Computed values

With LDA, we obtain for an atomically thin sheet of romarchite (SnO) (layer count 3) an E_vac − E_VBM of 4.35 eV. Measurements on SnO (P4/nmm) find an ionisation energy of 4.65 eV (film, p-type, measured in air, photoelectron spectroscopy in air). With r2SCAN, we obtain for a neutral vacant zirconium site (Va_Zr) in Hf1 N3 Nb1 Zr1 (No. 44) (30-atom supercell) a DOS near EF (about ±0.4 eV) of 0.304 states/eV per atom.